DFT results

With r²SCAN, we obtain for Hf2ZrTiN4 (P4mm) an electronic DOS in a window of about ±0.4 eV centered on the Fermi energy of 0.356 states/eV per atom.
Calculations on V4NiPd2 (Cmmm) with r²SCAN yield an average distance from Pd to its 12 nearest neighbors of 2.634 Å.
With r²SCAN, we obtain for Mg3NiIn3Ge2 (P-62m) an average volume per atom of 19.7 Å^3/atom.
With r²SCAN, we obtain for the (110) surface of Y5Zn (P4/mmm) (7.5 Å film) a workfunction of 2.98 eV.
With HSE06+D3(BJ), we obtain for an iodine atom occupying a sulfur lattice site (I_S) (site 2 of 3) in ordered ReS1.5Te0.5 (P-1) (1 in 18) (remark: doubtful) a calculated maximum gap around the Fermi energy of 0.795 eV.
With HSE, we obtain for the HfZrSn (001) surface (P4/nmm) (7.9 Å film) a calculated VBM–CBM gap of 0.00 eV.
Calculations on Ca2Cu4Zn3Al (P-4m2) with GGA-PBEsol yield an electronic DOS in a window of about ±0.4 eV centered on the Fermi energy of 0.434 states/eV per atom.
Calculations on In substituting for Si (site 1 of 5) in VCo2NiSi5 (P3m1) (1 in 20) with r²SCAN-L yield an electronic DOS in a window of about ±0.4 eV centered on the Fermi energy of 0.328 states/eV per atom.
With PBEsol+DMFT, we obtain for rutile-type MoO2 a highest long-lived on-site d-electron moment in the paramagnetic (PM) phase of 0.118 μ_B, a maximum instantaneous local moment of a d shell of 1.640 μ_B and a quasiparticle mass enhancement of 1.232.
With GGA-PBEsol, we obtain for a neutral interstitial copper atom (Cu_i) in KAs4O6Br (P6/mmm) (36-atom cell, from the pure elements) a ΔE_f of 2.29 eV.
With r²SCAN, we obtain for a palladium atom occupying a germanium lattice site (Pd_Ge) in Heusler MnCo2Ge (1 in 8) (remark: doubtful: it includes the strain energy of another functional's geometry) a ΔE_sub of 2.27 eV.
Calculations on Zn3Al3Ga2 (R-3m) with BEEF-vdW (remark: doubtful: the cell and its end members may not have kept one structure) yield an E_mix (ref. Zn3Ga5 and Zn3Al5, both R-3m) of 14.68 meV/atom.
Calculations on Ca2LaAu2 (P4/mbm) with PET-OMat-S (machine-learned potential) yield a formation energy of -0.67 eV/atom.
With MACE-MPA-0 (machine-learned potential), we obtain for O substituting for N in CaRuBN (P4/nmm) (1 in 8) a ΔE_sub of -3.50 eV.
With r²SCAN, we obtain for Fe2CoSn3 (Cmmm) a lattice parameter a of 5.289 Å, a b-axis length of 9.185 Å and a unit-cell edge length c of 4.507 Å.
With HSE, we obtain for a neutral interstitial nitrogen atom (N_i) in ordered Sr0.25Ca0.75Zn2 (Cm) (36-atom cell, from the pure elements) (remark: doubtful: it includes the strain energy of another functional's geometry) a ΔE_f of 0.24 eV.